Simulation summary

With SevenNet-l3i5 (machine-learned potential), we obtain for Pb<sub>2</sub>ZrNbO<sub>6</sub> in #160 a lowest optical-branch frequency at the BZ center (negative for an imaginary mode) of -40.81 cm^-1.
Calculations on B1 InAs (+2% biaxial (001) strain at constant perpendicular cell length) with HISS yield a lowest optical-branch frequency at the BZ center (negative for an imaginary mode) of 70.16 cm^-1.
Calculations on CaMgAgY in #216 with r2SCAN yield a lowest optical-branch frequency at the BZ center (negative for an imaginary mode) of 71.25 cm^-1.
With r2SCAN, we obtain for CsOsF<sub>6</sub> in #166 (applied [1-100]–[11-20] shear of +1.2%) a lowest optical-branch frequency at the BZ center (negative for an imaginary mode) of -38.72 cm^-1.
Calculations on ScCd<sub>2</sub>BiO<sub>6</sub> in #146 with SevenNet-0 (machine-learned potential) yield a lowest optical-branch frequency at the BZ center (negative for an imaginary mode) of 77.53 cm^-1.
With PBEsol, we obtain for SrAl<sub>2</sub>S<sub>2</sub>Se<sub>2</sub> in #66 a lowest optical-branch frequency at the BZ center (negative for an imaginary mode) of 50.68 cm^-1, an average electronic part of the relative permittivity of 5.262, a directionally averaged lattice thermal conductivity κ<sub>L</sub> at 300 K of 2.361 W/(m K), a lattice thermal conductivity (κ<sub>xx</sub> + κ<sub>yy</sub> + κ<sub>zz</sub>)/3 at 300 K with one isotope per element of 2.385 W/(m K) and a mean long-wavelength refractive index of 2.294.
Calculations on YK<sub>2</sub>BiSeS<sub>3</sub> in #6 with PET-OMAD-S (machine-learned potential) yield a lowest optical-branch frequency at the BZ center (negative for an imaginary mode) of 51.56 cm^-1.
Calculations on Ca<sub>3</sub>SrNb<sub>2</sub>O<sub>9</sub> in #164 with SevenNet-0+D3(BJ) (machine-learned potential) yield a lowest optical-branch frequency at the BZ center (negative for an imaginary mode) of -231.8 cm^-1.
Calculations on LaYS2 in P4/mmm with MACE-MPA-0 (machine-learned potential) yield a lowest optical-branch frequency at the BZ center (negative for an imaginary mode) of 84.60 cm^-1.
With PET-OMat-S (machine-learned potential), we obtain for CaMnCr<sub>4</sub>Se<sub>8</sub> in #216 ([111] axis strained uniaxially by +0.5%) a lowest optical-branch frequency at the BZ center (negative for an imaginary mode) of 74.18 cm^-1.
With r2SCAN+D3(BJ), we obtain for CsLi<sub>2</sub>SbBr<sub>6</sub> in #148 a lowest optical-branch frequency at the BZ center (negative for an imaginary mode) of 32.33 cm^-1, an average electronic part of the relative permittivity of 3.205, a mean long-wavelength refractive index of 1.790 and a Δn (n<sub>e</sub> − n<sub>o</sub>) of -0.205.
With HSE06, we obtain for tetragonal Ni2RhSc in P4/mmm (constrained to the ScRhPt2 lattice) a lowest optical-branch frequency at the BZ center (negative for an imaginary mode) of 113.8 cm^-1.
Calculations on KBe<sub>2</sub>BO<sub>3</sub>F<sub>2</sub> in #155 (-1.5% (10-10) biaxial strain) with r2SCAN yield a lowest optical-branch frequency at the BZ center (negative for an imaginary mode) of 77.23 cm^-1, an average electronic part of the relative permittivity of 2.167 and a mean long-wavelength refractive index of 1.472. Experimentally, unstrained KBe2BO3F2 (R32) has a refractive index of 1.487 (at 400 nm, in the basal plane).
With PBEsol, we obtain for Nb<sub>4</sub>Rh<sub>4</sub>SbP<sub>3</sub> in #215 a lowest optical-branch frequency at the BZ center (negative for an imaginary mode) of 65.84 cm^-1.
Calculations on He in #223 with HSE06+D3 (remark: doubtful: two programs disagree under rVV10) yield a lowest optical-branch frequency at the BZ center (negative for an imaginary mode) of 34.38 cm^-1.
Calculations on ZnSiPSb in Cc (+1.5% biaxial strain in the (001) plane) with PBEsol yield a lowest optical-branch frequency at the BZ center (negative for an imaginary mode) of 68.77 cm^-1.
Calculations on monoclinic Ga2InAlN2As2 in Pm ((001) biaxial strain, ε = +1.5%) with PET-OMat-S (machine-learned potential) yield a lowest optical-branch frequency at the BZ center (negative for an imaginary mode) of 74.57 cm^-1.
With PBEsol, we obtain for Cd2In2O5 in R3m a lowest optical-branch frequency at the BZ center (negative for an imaginary mode) of 37.74 cm^-1.
Calculations on In<sub>5</sub>GaAl<sub>2</sub>O<sub>12</sub> in #1 with PBEsol yield a lowest optical-branch frequency at the BZ center (negative for an imaginary mode) of 106.7 cm^-1, an average electronic part of the relative permittivity of 4.418 and a mean long-wavelength refractive index of 2.102.
Calculations on Bi<sub>2</sub>S<sub>3</sub> in #11 with r2SCAN yield a lowest optical-branch frequency at the BZ center (negative for an imaginary mode) of 40.26 cm^-1.
Calculations on MnRuPdAl in #216 (with the lattice vectors of MnRuNiAl) with PBEsol yield a lowest optical-branch frequency at the BZ center (negative for an imaginary mode) of 224.5 cm^-1.
Calculations on CsRbK<sub>2</sub>OI<sub>2</sub> in #107 with PBEsol yield a lowest optical-branch frequency at the BZ center (negative for an imaginary mode) of 33.78 cm^-1, an average electronic part of the relative permittivity of 3.115 and a mean long-wavelength refractive index of 1.765.
With AM05, we obtain for B2 CoGa (applied [001]–[110] shear of +4.5%) a lowest optical-branch frequency at the BZ center (negative for an imaginary mode) of 221.5 cm^-1.
With r2SCAN, we obtain for CaMgTl2BrCl5 in P1 (at 3 GPa) a lowest optical-branch frequency at the BZ center (negative for an imaginary mode) of 34.50 cm^-1, an average electronic part of the relative permittivity of 3.653 and a mean long-wavelength refractive index of 1.911.